First-principles data

PET-MAD (a learned potential) run on oxygen adsorbed on +6%-strained Nb(110) with a subsurface W layer finished: adsorption energy of oxygen at a coverage of 1/4 ML = -5.78 eV, ΔE_ads(O, 1/4 → 1/2 ML) = -5.65 eV, differential O chemisorption energy (1/2 → 1 ML) = -5.03 eV, ω⊥ of adsorbed O at θ = 1/4 ML = 459 cm^-1
BEEF-vdW (VASP, free layers: 2, k points: 12, layers: 4) run on O* on the W(110)-supported Tc monolayer with +3% applied strain finished: adsorption energy of oxygen at a coverage of 1/4 ML = -3.40 eV, ΔE_ads(O, 1/4 → 1/2 ML) = -3.36 eV, differential O chemisorption energy (1/2 → 1 ML) = -2.70 eV, ω⊥ of adsorbed O at θ = 1/4 ML = 422 cm^-1
the mean of r2SCAN and BEEF-vdW run on O on 2 ML Pt/Re(0001) finished: adsorption energy of oxygen at a coverage of 1/4 ML = -0.716 eV, ΔE_ads(O, 1/4 → 1/2 ML) = -0.161 eV, work function change at 1/4 ML = 0.02 eV, ω⊥ of adsorbed O at θ = 1/4 ML = 472 cm^-1, energy cost of switching the first and second atomic layers with O on the surface = 0.00 eV per atom
r2SCAN (VASP, four layers) run on chemisorbed oxygen on Th(111) finished: adsorption energy of oxygen at a coverage of 1/4 ML = -5.56 eV, work function change at 1/4 ML = -0.04 eV, ω⊥ of adsorbed O at θ = 1/4 ML = 363 cm^-1
the mean of r2SCAN and BEEF-vdW run on oxygen adlayer on an Ir(111) slab strained by -4.5% finished: adsorption energy of oxygen at a coverage of 1/4 ML = -1.35 eV, ΔE_ads(O, 1/4 → 1/2 ML) = -0.991 eV, work function change at 1/4 ML = 0.38 eV, ω⊥ of adsorbed O at θ = 1/4 ML = 528 cm^-1, energy cost of switching the first and second atomic layers with O on the surface = 0.00 eV per atom
r2SCAN (our DFT code) run on adsorbed oxygen on a single-layer Al skin on Cd(0001) finished: adsorption energy of oxygen at a coverage of 1/4 ML = -4.43 eV, ω⊥ of adsorbed O at θ = 1/4 ML = 336 cm^-1
the mean of r2SCAN and BEEF-vdW run on adsorbed oxygen on a single-layer Ti skin on Au(111) finished: adsorption energy of oxygen at a coverage of 1/4 ML = -6.32 eV, work function change at 1/4 ML = 0.14 eV, energy cost of switching the first and second atomic layers with O on the surface = 2.1 eV per atom
r2SCAN (our DFT code) run on O/Re(1 ML)/Co/Pd(111) (ε = -4.9%) finished: adsorption energy of oxygen at a coverage of 1/4 ML = -3.23 eV, ΔE_ads(O, 1/4 → 1/2 ML) = -3.24 eV, differential O chemisorption energy (1/2 → 1 ML) = -2.99 eV, ω⊥ of adsorbed O at θ = 1/4 ML = 575 cm^-1
PET-MAD (a learned potential) run on oxygen adsorbed on +7%-strained Al(111) with a subsurface Ag layer finished: adsorption energy of oxygen at a coverage of 1/4 ML = -5.27 eV, ΔE_ads(O, 1/4 → 1/2 ML) = -5.91 eV, differential O chemisorption energy (1/2 → 1 ML) = -6.69 eV, ω⊥ of adsorbed O at θ = 1/4 ML = 360 cm^-1
r2SCAN (our DFT code, four layers) run on oxygen adlayer on a Pt(111) slab strained by -4.5% finished: adsorption energy of oxygen at a coverage of 1/4 ML = -0.797 eV, ΔE_ads(O, 1/4 → 1/2 ML) = -0.741 eV
BEEF-vdW (VASP) run on O* on the Cu(111)-supported Zn monolayer with +2% applied strain finished: adsorption energy of oxygen at a coverage of 1/4 ML = -1.84 eV, ΔE_ads(O, 1/4 → 1/2 ML) = -0.907 eV, differential O chemisorption energy (1/2 → 1 ML) = 1.33 eV, work function change at 1/4 ML = 1.7 eV, ω⊥ of adsorbed O at θ = 1/4 ML = 423 cm^-1
r2SCAN (our DFT code) run on oxygen on a monolayer of Tc on Re on Ru(0001) finished: adsorption energy of oxygen at a coverage of 1/4 ML = -3.82 eV, ΔE_ads(O, 1/4 → 1/2 ML) = -3.58 eV, differential O chemisorption energy (1/2 → 1 ML) = -3.13 eV, work function change at 1/4 ML = 0.24 eV, ω⊥ of adsorbed O at θ = 1/4 ML = 537 cm^-1
r2SCAN (our DFT code) run on oxygen on a monolayer of Os on Pt on Re(0001) at -2% strain finished: adsorption energy of oxygen at a coverage of 1/4 ML = -3.15 eV, ΔE_ads(O, 1/4 → 1/2 ML) = -2.81 eV, differential O chemisorption energy (1/2 → 1 ML) = -1.79 eV, ω⊥ of adsorbed O at θ = 1/4 ML = 539 cm^-1
PET-MAD (a learned potential) run on oxygen on a monolayer of W on Re on W(110) finished: adsorption energy of oxygen at a coverage of 1/4 ML = -5.14 eV, ΔE_ads(O, 1/4 → 1/2 ML) = -5.11 eV, differential O chemisorption energy (1/2 → 1 ML) = -4.66 eV, ω⊥ of adsorbed O at θ = 1/4 ML = 518 cm^-1
r2SCAN (our DFT code, four layers) run on oxygen adsorbed on -1.5%-strained Pt(111) with a subsurface Ir layer finished: adsorption energy of oxygen at a coverage of 1/4 ML = -0.964 eV, ΔE_ads(O, 1/4 → 1/2 ML) = -0.474 eV
PET-MAD (a learned potential) run on oxygen adsorbed on a single atomic layer of rhenium over platinum on palladium (111) finished: adsorption energy of oxygen at a coverage of 1/4 ML = -4.48 eV, ΔE_ads(O, 1/4 → 1/2 ML) = -4.24 eV, differential O chemisorption energy (1/2 → 1 ML) = -3.79 eV, ω⊥ of adsorbed O at θ = 1/4 ML = 499 cm^-1
the mean of r2SCAN and BEEF-vdW run on oxygen adsorbed on a single atomic layer of platinum over silver on gold (111) finished: adsorption energy of oxygen at a coverage of 1/4 ML = -1.55 eV, ΔE_ads(O, 1/4 → 1/2 ML) = -0.87 eV, differential O chemisorption energy (1/2 → 1 ML) = 0.57 eV, work function change at 1/4 ML = -0.16 eV, ω⊥ of adsorbed O at θ = 1/4 ML = 363 cm^-1, energy cost of switching the first and second atomic layers with O on the surface = 0.42 eV per atom
the mean of r2SCAN and BEEF-vdW run on O* on the Pd(111)-supported Mo monolayer with +1.5% applied strain finished: adsorption energy of oxygen at a coverage of 1/4 ML = -4.21 eV, ΔE_ads(O, 1/4 → 1/2 ML) = -4.19 eV, differential O chemisorption energy (1/2 → 1 ML) = -3.82 eV, work function change at 1/4 ML = -0.15 eV, ω⊥ of adsorbed O at θ = 1/4 ML = 471 cm^-1, energy cost of switching the first and second atomic layers with O on the surface = 0.92 eV per atom
PET-MAD (a learned potential) run on O adsorbed on the Zr/Ti/Zr(0001) sandwich structure finished: adsorption energy of oxygen at a coverage of 1/4 ML = -7.16 eV, ΔE_ads(O, 1/4 → 1/2 ML) = -6.84 eV, differential O chemisorption energy (1/2 → 1 ML) = -6.56 eV, ω⊥ of adsorbed O at θ = 1/4 ML = 464 cm^-1
BEEF-vdW (Quantum ESPRESSO) run on oxygen on a monolayer of Co on Re(0001) at -4.8% strain finished: adsorption energy of oxygen at a coverage of 1/4 ML = -2.86 eV, ΔE_ads(O, 1/4 → 1/2 ML) = -2.07 eV, work function change at 1/4 ML = 0.89 eV
BEEF-vdW (Quantum ESPRESSO) run on oxygen on Mo(110) finished: adsorption energy of oxygen at a coverage of 1/4 ML = -4.04 eV, ΔE_ads(O, 1/4 → 1/2 ML) = -3.84 eV, differential O chemisorption energy (1/2 → 1 ML) = -3.26 eV, work function change at 1/4 ML = 0.17 eV, ω⊥ of adsorbed O at θ = 1/4 ML = 477 cm^-1
PET-MAD (a learned potential) run on oxygen on a monolayer of Ni on Cu on Ni(111) at -3% strain finished: adsorption energy of oxygen at a coverage of 1/4 ML = -3.50 eV, ΔE_ads(O, 1/4 → 1/2 ML) = -2.19 eV, differential O chemisorption energy (1/2 → 1 ML) = -0.297 eV, ω⊥ of adsorbed O at θ = 1/4 ML = 579 cm^-1
PET-MAD (a learned potential) run on oxygen adlayer on a Re(0001) slab strained by +3.6% finished: adsorption energy of oxygen at a coverage of 1/4 ML = -5.19 eV, ΔE_ads(O, 1/4 → 1/2 ML) = -4.94 eV, differential O chemisorption energy (1/2 → 1 ML) = -4.01 eV, ω⊥ of adsorbed O at θ = 1/4 ML = 522 cm^-1
PET-MAD (a learned potential) run on oxygen adsorbed on an Ir bilayer on Ru(0001) at a strain of +4% finished: adsorption energy of oxygen at a coverage of 1/4 ML = -3.05 eV, ΔE_ads(O, 1/4 → 1/2 ML) = -2.50 eV, differential O chemisorption energy (1/2 → 1 ML) = -1.63 eV, ω⊥ of adsorbed O at θ = 1/4 ML = 407 cm^-1
PET-MAD (a learned potential) run on adsorbed oxygen on a single-layer Mo skin on Re(0001) finished: adsorption energy of oxygen at a coverage of 1/4 ML = -5.78 eV, ΔE_ads(O, 1/4 → 1/2 ML) = -5.04 eV, differential O chemisorption energy (1/2 → 1 ML) = -4.56 eV, ω⊥ of adsorbed O at θ = 1/4 ML = 542 cm^-1
the mean of r2SCAN and BEEF-vdW run on oxygen adlayer on a Pd(111) slab strained by +4% finished: adsorption energy of oxygen at a coverage of 1/4 ML = -1.52 eV, ΔE_ads(O, 1/4 → 1/2 ML) = -0.921 eV, ω⊥ of adsorbed O at θ = 1/4 ML = 390 cm^-1, energy cost of switching the first and second atomic layers with O on the surface = 0.00 eV per atom
PET-MAD (a learned potential) run on oxygen on a monolayer of Rh on Zn on Rh(111) at +2% strain finished: adsorption energy of oxygen at a coverage of 1/4 ML = -3.32 eV, ΔE_ads(O, 1/4 → 1/2 ML) = -2.52 eV, differential O chemisorption energy (1/2 → 1 ML) = -1.44 eV, ω⊥ of adsorbed O at θ = 1/4 ML = 517 cm^-1
BEEF-vdW (Quantum ESPRESSO, free layers: 2, layers: 4) run on O/Pt(1 ML)/Ru/Re(0001) (ε = +4%) finished: adsorption energy of oxygen at a coverage of 1/4 ML = -0.913 eV, ΔE_ads(O, 1/4 → 1/2 ML) = -0.545 eV, differential O chemisorption energy (1/2 → 1 ML) = 0.322 eV, ω⊥ of adsorbed O at θ = 1/4 ML = 380 cm^-1
PET-MAD (a learned potential) run on O/Cu(1 ML)/Re/Ru(0001) (ε = +3.8%) finished: adsorption energy of oxygen at a coverage of 1/4 ML = -3.30 eV, ΔE_ads(O, 1/4 → 1/2 ML) = -2.17 eV, differential O chemisorption energy (1/2 → 1 ML) = -0.879 eV, ω⊥ of adsorbed O at θ = 1/4 ML = 405 cm^-1
PET-MAD (a learned potential) run on O/Ru(1 ML)/Zn/Ag(111) (ε = -2%) finished: adsorption energy of oxygen at a coverage of 1/4 ML = -4.70 eV, ΔE_ads(O, 1/4 → 1/2 ML) = -4.01 eV, differential O chemisorption energy (1/2 → 1 ML) = -3.33 eV, ω⊥ of adsorbed O at θ = 1/4 ML = 489 cm^-1
r2SCAN (VASP, four layers) run on oxygen adsorbed on an Ir bilayer on Os(0001) at a strain of +1% finished: adsorption energy of oxygen at a coverage of 1/4 ML = -2.00 eV, ω⊥ of adsorbed O at θ = 1/4 ML = 493 cm^-1
the mean of r2SCAN and BEEF-vdW run on oxygen on a monolayer of Mo on Rh on Ir(111) finished: adsorption energy of oxygen at a coverage of 1/4 ML = -4.23 eV, ΔE_ads(O, 1/4 → 1/2 ML) = -4.18 eV, differential O chemisorption energy (1/2 → 1 ML) = -3.72 eV, work function change at 1/4 ML = -0.15 eV, ω⊥ of adsorbed O at θ = 1/4 ML = 519 cm^-1, energy cost of switching the first and second atomic layers with O on the surface = 0.41 eV per atom